We ran PBEsol on Hf2Ni2AlSb in I-42d, No. 122 and found that its VRH shear modulus G is 84.49 GPa, its Hill-averaged Young's modulus is 211.2 GPa, its C11 is 265.0 GPa, its C12 is 80.72 GPa and its C13 is 78.83 GPa.
We ran SG4 on a (010) film of Ga3Al2NP4 (about 8 Å thick (on the ordered crystal's own axes)) and found that its electron affinity (EA) is 4.02 eV.
We ran r2SCAN on a neutral vacancy on the Sn sublattice in La2PbSnO6 in R3, No. 146 (40 atoms per supercell, pure elements as reference) and found that its E_f is 5.52 eV.
When a (100)-oriented EuPdGe3 surface in I4mm, No. 107 (thickness t = 4.4 Å) is calculated with HISS, the total magnetic moment per atom is 1.49 μ_B/atom.
When a (110)-oriented Ti6C3N2 surface in C2/m, No. 12 (thickness t = 8.7 Å) is calculated with PBEsol, the γ_surf is 3.00 J m⁻².
When the neutral O self-interstitial in ordered ZnIn1.5Al0.5O4 in R-3m, No. 166 (28 atoms per supercell, pure elements as reference) is calculated with PBEsol, the E_f is 1.61 eV.
When a neutral Zn vacancy (site 2 of 6) in MgZn6Se5Te2 in R3m (42-atom cell) is calculated with r2SCAN+D4 (remark: doubtful), the calculated width of the largest electronic gap close to E_F is 0.662 eV.
We ran r2SCAN on Pd4In3Al in P4/mmm and found that its cell length a is 3.141 angstrom, its c is 13.49 angstrom, its theoretical density is 9.947 g/cm³, its average nearest-neighbor distance is 2.757 angstrom and its minimum nearest-neighbour distance is 2.644 angstrom.
When a neutral vacancy on the Ag sublattice in V2AgO6 in P-1, No. 2 (36 atoms per supercell, pure elements as reference) is calculated with PBEsol, the E_f is 1.55 eV.
We ran SCAN+rVV10 on neutral antisite Zn on the Ta sublattice in TaMn4Zn in F-43m, No. 216 (simulation box of 24 atoms) (remark: doubtful) and found that its density of states within about 0.4 eV of the Fermi energy is 0.900 states/eV per atom, its total magnetization of the cell is 14.92 μ_B and its highest spin magnetic moment among all atomic sites is 1.207 μ_B.
We ran HSE06 on an I dopant on a S site in ordered Na0.5Li0.5HS in C2, No. 5 (1 out of 8) (remark: doubtful) and found that its calculated width of the largest electronic gap close to E_F is 2.300 eV and its total magnetization of the cell is 0.000 μ_B.
We ran LDA on the neutral N self-interstitial in In3AlN3P in P3m1, No. 156 (32 atoms per supercell, pure elements as reference) (remark: doubtful: it includes the strain energy of another functional's geometry) and found that its E_f is 0.51 eV.
We ran PET-MAD-S 1.6 (machine-learned potential) on the neutral La self-interstitial in SrLaIr in P3m1, No. 156 (27 atoms per supercell, pure elements as reference) and found that its E_f is 0.25 eV.
When a neutral vacancy on the Nb sublattice in NbWIr2 in Pmmm, No. 47 (simulation box of 32 atoms) is calculated with HSE06, the density of states within about 0.4 eV of the Fermi energy is 0.598 states/eV per atom.
We ran GW (G0W0@HSE06) on a neutral vacancy on the Sn sublattice (site 3 of 3) in HfSn3O8 in Cm, No. 8 (simulation box of 36 atoms) and found that its calculated width of the largest electronic gap close to E_F is 2.730 eV and its calculated highest occupied to lowest unoccupied eigenvalue gap is 2.730 eV.
When a P dopant on a S site (site 1 of 8) in TaW2MoS8 in Cm, No. 8 (1 out of 32) is calculated with LDA, the density of states within about 0.4 eV of the Fermi energy is 0.329 states/eV per atom.